{"compound": "tetragonal Rb3BrI2", "space_group": "P4/mmm", "method": "PET-OMAD-S (machine-learned potential)", "arithmetic mean of the Voigt and Reuss shear moduli [GPa]": 7.89, "isotropic Young's modulus in the Voigt–Reuss–Hill (VRH) scheme [GPa]": 19.96, "elastic constant C11 [GPa]": 31.37, "elastic constant C12 [GPa]": 5.46, "elastic constant C13 [GPa]": 5.84, "elastic constant C33 [GPa]": 30.72}
{"compound": "trigonal Mg3Cd3S5Se", "space_group": "P3m1", "system": "+4.5% shear deformation between [1-100] and [11-20]", "method": "PBE", "elastic strain energy [meV/atom]": 2.739, "shear component of the stress tensor [GPa]": 0.779}
{"compound": "rock-salt MgO", "system": "at 20 GPa", "measured": "MgO (Fm-3m) at ambient pressure: density 3.58 g/cm³ (Irtran 5); MgO (fcc, Fm-3m) at ambient pressure: a = 4.2 Å", "method": "PBEsol", "length of lattice vector a [Å]": 4.071, "crystallographic density Dx [g/cm3]": 3.968, "average nearest-neighbor distance [Å]": 2.035, "shortest center-to-vertex distance in the Mg coordination polyhedron [Å]": 2.035, "maximum distance from Mg to its first-shell neighbors [Å]": 2.035, "volume change [%]": -9.575}
{"compound": "cubic PbTiO3", "space_group": "Pm-3m", "measured": "C11 234 GPa (cubic paraelectric, 783 K), C44 62 GPa (cubic paraelectric, 783 K); PbTiO3 (P4mm): Young's modulus 81 GPa (298 K)", "method": "optB88-vdW", "arithmetic mean of the Voigt and Reuss shear moduli [GPa]": 92.76, "isotropic Young's modulus in the Voigt–Reuss–Hill (VRH) scheme [GPa]": 236.1, "elastic constant C11 [GPa]": 283.5, "elastic constant C12 [GPa]": 118.2, "elastic constant C44 [GPa]": 100.2}
{"compound": "monoclinic CoPtFe2", "space_group": "P2/m", "method": "PBE", "crystallographic density Dx [g/cm3]": 11.85, "average nearest-neighbor distance [Å]": 2.618, "length of lattice vector a [Å]": 4.519, "b-axis length [Å]": 2.650, "lattice constant c [Å]": 4.533, "β angle of the conventional unit cell [degrees]": 109.3}
{"compound": "tetragonal Pb2HfRuO6", "space_group": "P4/mmm", "system": "at 6 GPa", "method": "PBE", "length of lattice vector a [Å]": 4.030, "lattice constant c [Å]": 8.080, "crystallographic density Dx [g/cm3]": 9.997, "average nearest-neighbor distance [Å]": 2.160, "shortest center-to-vertex distance in the Ru coordination polyhedron [Å]": 1.969, "maximum distance from Ru to its first-shell neighbors [Å]": 2.015}
{"compound": "orthorhombic MnFePd3Ni3", "space_group": "Pmmm", "system": "uniaxial [010] strain of +1.6%", "method": "r2SCAN", "V/N [Å³ per atom]": 13.0}
{"compound": "hexagonal Ni7Si4", "space_group": "P-6m2", "system": "(0001) plane strained biaxially by -0.5%", "method": "r2SCAN", "electronic DOS in a window of about ±0.4 eV centered on the Fermi energy [states/eV per atom]": 0.452}
{"compound": "tetragonal CuZnO2", "space_group": "P-4m2", "system": "(001) plane strained biaxially by +3%", "method": "r2SCAN", "electronic DOS in a window of about ±0.2 eV centered on the Fermi energy [states/eV per atom]": 0.574}
{"compound": "hexagonal MnCoGe", "space_group": "P6_3/mmc", "method": "SevenNet-l3i5 (machine-learned potential)", "V/N [Å³ per atom]": 12.3}
{"compound": "Ta2NbGe6", "space_group": "C222", "method": "MACE-MPA-0 (machine-learned potential)", "V/N [Å³ per atom]": 16.2}
{"compound": "hexagonal Sc5PtSb3", "space_group": "P6_3/mcm", "method": "MACE-MPA-0 (machine-learned potential)", "elastic constant C44 [GPa]": 39.12, "Poisson's ratio (Voigt–Reuss–Hill average)": 0.269, "polycrystalline P-wave velocity [km/s]": 4.353, "polycrystalline shear wave velocity [km/s]": 2.449, "Debye characteristic temperature from elastic data [K]": 290.6}